Formula; Symmetry; Functional; Volume [Å³/atom]
BaZn₂AsSb; P4/nmm; PET-OMAD-S (machine-learned potential); 24